{"formula": "hydroxylated monoclinic HfO2(-111) slab with a terminal OH density of 2.3 nm⁻² and a bridging OH density of 2.3 nm⁻²", "case": "butanethiol adsorbed, surface cell area 1.31 nm²", "xc": "r2SCAN+rVV10", "change in the cell's dipole moment on adsorption (positive if its positive end points outward) [e Å]": 0.21, "ZPE correction to the adsorption energy [eV]": 0.04, "harmonic entropy change of adsorption, ΔS_ads(250 °C, 1 bar) [J/(mol K)]": -188}
{"formula": "clean TiN(100)", "case": "H2 adsorbed on a full inhibitor layer of diethyl sulfide (bound by Et2S → C2H5S* + C2H5*; 2.2 per nm²), surface cell area 1.78 nm²", "xc": "r2SCAN+rVV10", "change in the cell's dipole moment on adsorption (positive if its positive end points outward) [e Å]": 0.04, "ΔΦ [eV]": -0.05, "ZPE correction to the adsorption energy [eV]": 0.13, "harmonic entropy change of adsorption, ΔS_ads(250 °C, 1 bar) [J/(mol K)]": -113}
{"formula": "Co(0001) with 1 ML of H in fcc hollow sites", "case": "MoCl5 adsorbed, surface cell area 0.84 nm²", "xc": "r2SCAN+rVV10", "remark": "a structure isn't fully relaxed; the adsorbed molecule has a nearly broken bond", "change in the cell's dipole moment on adsorption (positive if its positive end points outward) [e Å]": -0.56, "ΔΦ [eV]": 1.20, "ZPE correction to the adsorption energy [eV]": -0.01, "harmonic entropy change of adsorption, ΔS_ads(250 °C, 1 bar) [J/(mol K)]": -173}
{"formula": "Si(100)-(2×1), with one H on each dimer atom, carrying the product of Si-H* + MoO2Cl2 → Si-MoO2Cl* + HCl (with one of its O inserted into a bond of the surface)", "case": "H2 adsorbed, surface cell area 1.18 nm²", "xc": "r2SCAN+rVV10", "remark": "the precursor's own reaction is doubtful", "change in the cell's dipole moment on adsorption (positive if its positive end points outward) [e Å]": 0.05, "ZPE correction to the adsorption energy [eV]": 0.16, "harmonic entropy change of adsorption, ΔS_ads(250 °C, 1 bar) [J/(mol K)]": -126}
{"formula": "AlN(0001), with NH2 on three in four of the top Al atoms and NH3 on the rest, carrying the product of N-H* + MoO2Br2 → N-MoO2Br* + HBr", "case": "H2 adsorbed, 1.00 nm² cell", "xc": "r2SCAN+rVV10", "remark": "the polar slab has an unscreened field; the precursor's own reaction is doubtful", "change in the cell's dipole moment on adsorption (positive if its positive end points outward) [e Å]": 0.01, "ZPE correction to the adsorption energy [eV]": 0.05, "harmonic entropy change of adsorption, ΔS_ads(250 °C, 1 bar) [J/(mol K)]": -70}
{"formula": "hydroxylated monoclinic ZrO2(-111), with 4.5 bridging OH per nm²", "case": "H2 adsorbed on a full inhibitor layer of ethanol (bound by EtOH + OH* → C2H5O* + H2O; 4.5 per nm²), 1.33 nm² cell", "xc": "r2SCAN+rVV10", "change in the cell's dipole moment on adsorption (positive if its positive end points outward) [e Å]": -0.01, "ZPE correction to the adsorption energy [eV]": 0.07, "harmonic entropy change of adsorption, ΔS_ads(250 °C, 1 bar) [J/(mol K)]": -87}
{"formula": "bare Mo(110) slab", "case": "H2 adsorbed on a full inhibitor layer of butanoic acid (bound by nPrCOOH → C4H7O* + O* + ½ H2; 3.9 per nm²), surface cell area 1.54 nm²", "xc": "r2SCAN+rVV10", "change in the cell's dipole moment on adsorption (positive if its positive end points outward) [e Å]": 0.01, "ΔΦ [eV]": -0.01, "ZPE correction to the adsorption energy [eV]": 0.15, "harmonic entropy change of adsorption, ΔS_ads(250 °C, 1 bar) [J/(mol K)]": -127}
{"formula": "amorphous Si3N4 with 4.3 NH2 and 4.3 NH per nm², carrying the product of N-H* + Ru(acac)2(CO)2 → N-Ru(acac)(CO)2* + Hacac", "case": "H2 adsorbed, 2.33 nm² cell", "xc": "r2SCAN+rVV10", "remark": "one patch of a glass that a learned potential made; the precursor's own reaction is doubtful; the slab has a lower form", "change in the cell's dipole moment on adsorption (positive if its positive end points outward) [e Å]": 0.21, "ZPE correction to the adsorption energy [eV]": 0.16, "harmonic entropy change of adsorption, ΔS_ads(250 °C, 1 bar) [J/(mol K)]": -121}